crystal  space group  system  method  remark  ⟨vF⟩ [×10⁵ m/s]
1T-titanium diselenide  -  r2SCAN structure  r2SCAN with spin–orbit coupling  without dispersion, so weakly bound layers or chains may lie too far apart; it has a gap, or nearly one, in some functional, so may be no metal; the lattice has imaginary phonons at 295 K in one or more functionals  3.82
α-NaHg  -  r2SCAN structure, axes c < a < b  r²SCAN  -  8.82
InTaS2  P63/mmc  r2SCAN structure  LAK  without dispersion, so weakly bound layers or chains may lie too far apart  5.49
K3Au5In  Imma  r2SCAN structure, axes a < c < b  LAK  -  5.62
ScNi2  Fd-3m  r2SCAN structure  GGA-PBEsol  -  3.18
Heusler Ni₂HfAl  Fm3̄m, cubic  r2SCAN structure  r²SCAN  -  4.37
lanthanum aluminum germanide (LaAlGe)  I4₁md, tetragonal  r2SCAN structure  HSE  its Fermi surface is small, so slight doping could change this greatly; this method found a gap on its coarse mesh, which may be false  5.43
HfOsSi  P-62m  r2SCAN structure  r2SCAN with spin–orbit coupling  -  5.33
Cu4 Sn4 Y3  Immm, orthorhombic  r2SCAN structure, axes a < b < c  LAK  -  6.84
1T-hafnium ditelluride  P3̄m1, trigonal  r2SCAN structure  r²SCAN  without dispersion, so weakly bound layers or chains may lie too far apart; its Fermi surface is small, so slight doping could change this greatly; it has a gap, or nearly one, in some functional, so may be no metal; the lattice has imaginary phonons at 295 K in one or more functionals  3.23
Ga2 Ni1 Sc1  Cmcm, orthorhombic  r2SCAN structure, axes a < c < b  HSE  -  6.70
B1 Pd2  Pnnm, orthorhombic  r2SCAN structure, axes c < a < b  GGA-PBEsol  -  7.78
Hf1 Rh3  Pm3̄m, cubic  r2SCAN structure  HSE  -  7.01
Al3 Lu1 Ni2  P6/mmm, hexagonal  r2SCAN structure  HSE  -  7.17
Ge1 Ir1 Lu1  Pnma, orthorhombic  r2SCAN structure, axes b < a < c  r2SCAN with spin–orbit coupling  -  3.77
Ga2 Ir1  Cmcm, orthorhombic  r2SCAN structure, axes a < c < b  GGA-PBEsol  -  8.22